DFT results

crystal; system; theory; remark; result
transition state of fluorine in-diffusion at the Al–Co-terminated CoAl(110) surface; F overlayer of 4.4 nm⁻² (3/cell), least-bound adatom between its lowest-energy sites at depth ≤ 2.15 Å and at 2.15–4.3 Å, the rest remaining on the surface; rev-vdW-DF2; the saddle leads to a state with a displaced host atom; "height of F above the clean surface's top atoms -2.04 Å; distance from F to the nearest Co 1.86 Å; distance from F to the nearest Al 1.91 Å; distance from F to the nearest other F of the layer 3.96 Å; Bader charge of F -0.97 e"
interstitial F atom beneath the W(100) surface; F: 1.2 at./nm², strongest-binding site ≤ 2.15 Å deep; rev-vdW-DF2; -; "height of F above the clean surface's top atoms -2.48 Å; distance from F to the nearest W 2.06 Å; Bader charge of F -0.83 e"
the transition state for diffusion of F into the Si-terminated ZrSi2(021) surface; axes c < a < b, the most weakly bound atom of an adsorbed layer of 4.9 F atoms/nm² (3 per cell), with the others left on the surface, between its most stable site up to 2.58 Å deep and that 2.58 to 5.16 Å deep; rev-vdW-DF2; the saddle leads to a state with another adatom moved; "height of F above the clean surface's top atoms -3.26 Å; distance from F to the nearest Si 1.74 Å; distance from F to the nearest Zr 2.19 Å; distance from F to the nearest other F of the layer 4.22 Å; Bader charge of F -0.95 e"